DFT results

compound	case	method	remark	result
a-In-Zn-O (cation ratio In:Zn = 1:1)	Zn atom (bonded to 4 O; 3.62 Å from the defect) at interstitial H (charge -1; as H on metal; nearest metals In at 1.8 Å, In at 2.0 Å, In at 2.9 Å, In at 2.9 Å and In at 3.0 Å)	r2SCAN meta-GGA	not checked against measurements; a learned potential made the glass; usually not the lowest form at this charge; without the cell's charged background, about 0.2 eV higher per unit of positive charge; with the core hole its sign may differ	initial-state ΔBE(Zn 1s) vs. the Zn mean in the defect-free film -0.02 eV; Zn 1s binding energy shift in the initial-state approximation, relative to the same atom without the defect 0.00 eV
argutite (germanium dioxide)	substitutional titanium on the germanium site (Ti_Ge), charge 0, atom: Ge with 6 O at 1.87 to 1.91 Å, 2.9 Å from the defect	r2SCAN meta-GGA	-	ground-state Bader charge of Ge 2.59 e; Δq_Bader(Ge) relative to the pristine bulk 0.01 e
process e⁻ + MgH(OH) → MgH + OH⁻ (dissociative attachment, gas phase)	-	ωB97M-V//ωB97X-D3(BJ)	not checked against measurements	thermochemical reaction threshold ΔE(0 K) 3.07 eV
the gas-phase ligand exchange Al(CH3CH(CH3)O)(CH3)2 + AlH3 → AlH(CH3CH(CH3)O)(CH3) + AlH2(CH3)	-	collision-limit rate theory on PW6B95-D3(BJ)//ωB97X-D3(BJ)	not checked against measurements; no saddle was found, and the real rate may be far lower; the pair may be trapped as a complex	log10 rate constant (upper bound, cm3 molecule-1 s-1, 100 °C, high-P limit) -9.5; log10 rate constant (upper bound, cm3 molecule-1 s-1, 200 °C, high-P limit) -9.4; log10 rate constant (upper bound, cm3 molecule-1 s-1, 300 °C, high-P limit) -9.4; log10 rate constant (upper bound, cm3 molecule-1 s-1, 400 °C, high-P limit) -9.3
reaction BH3(PH3)(g) + e⁻ → BH3(g) + PH3⁺(g) + 2e⁻	-	B2GP-PLYP-D3(BJ)//ωB97X-D3(BJ)	not checked against measurements	thermochemical reaction threshold ΔE(0 K) 10.58 eV
HCl-covered Ge(100), 0.8 molecules/nm² adsorbed on the clean p(2×2) buckled-dimer reconstruction	lateral cell area of 1.28 nm²	r²SCAN+rVV10	from a provisional projection	mean Cl-Ge ICOHP for added Cl bonded to 1 Ge -6.03 eV; average covalent bond order ICOBI between Cl and Ge for newly added Cl bonded to 1 Ge 0.85
surface dissociation step NHNH(ad) → 2 NH(ad) on molybdenum(321)	-	optB88-vdW//rev-vdW-DF2	not checked against measurements	energy change of the surface reaction, each species adsorbed on its own -2.38 eV
otherwise H-covered Si(001)-2×1, with its top layer of Ge	band of the symmetric B-H stretch of BH2 bonded to two Ge (one mode per cell) at the reacting site after the step B2H6(g) → BH3* + BH3(g) (at the two atoms of one dimer (bare Ge and bare Ge)), lateral cell size 2.4 nm²	DFT (PBEsol)	not checked against measurements; the product may have lower forms; rough, from few k-points	I_IR per cell (in-plane, x + y) 0.7 km/mol